- a-In-Zn-O (cation ratio In:Zn = 1:1), In atom (bonded to 5 O at 2.06 to 2.31 Å), defect-free quenched configuration #5: r²SCAN with semicore states (remark: such values missed their lab check, which had only other elements; a learned potential made the glass; the sign means little, as η is near 1) C_Q(¹¹⁵In) 162 MHz
- rutile TiO2 (P42/mnm), Ru_Ti center, charge -1, spin 1/2, about D2h symmetry, nucleus: Ru with 6 O at 2.00 to 2.05 Å, part of the defect and with the most spin: PBEsol on HSE06 geometries (remark: transition-metal guests' couplings missed their lab check; the orbital term is left out, and may be large) ¹⁰¹Ru Fermi-contact hyperfine parameter 45.6 MHz, ¹⁰¹Ru anisotropic hyperfine constant b (A∥ = a + 2b) 28.9 MHz
- non-crystalline ZnSnO3, reaction Zn-O + H2 → Zn-H + H-O of one molecule with one Zn-O bond, one bond selected for low product energy, r = 1.88 Å, CN(attacked Zn) = 4 O, CN(leaving O) = 3 Zn, angles to the bond at the leaving atom 97° and 101°: r²SCAN+rVV10 (remark: this method missed its lab check on reaction energies; a learned potential made the glass; other bonds change too; the search is unsure in glasses with a metal; reducing the cations instead may be far more favourable; the molecule falls apart with no barrier) reaction free energy (25 °C, 1 bar of each gas) 0.75 eV, reaction free energy (400 °C, 1 bar of each gas) 1.24 eV, reaction free energy (900 °C, 1 bar of each gas) 1.90 eV
- A-La2O3, Zr_La-Va_O complex, charge 0, spin 1/2, on the O site with 4 La at a mean 2.39 Å, about Cs symmetry, nucleus: La with 7 O at 2.36 to 2.69 Å, 5.85 Å from the atom with the most spin: r²SCAN on HSE06 geometries (remark: hardly checked against measurements for such a metal; this charge is never the stable one; the orbital term is left out, and may be large; the isotropic part lacks core polarization) ¹³⁹La isotropic hyperfine coupling constant 6.94 MHz, anisotropic ¹³⁹La hyperfine coupling constant b (A∥ = a + 2b) 1.27 MHz